DFT results

## wurtzite Al0.75Sc0.25N co-doped with Ca (4.17% of cation sites) and Hf (4.17% of cation sites), stress-free, one Al32Sc12Hf2Ca2N48 SQS, homogeneous ferroelectric reversal along the path through the layered-hexagonal nonpolar reference
r2SCAN+rVV10 results
mean anion displacement relative to the cations: 1.053 angstrom
path-averaged dynamical charge of the anion: -3.03 e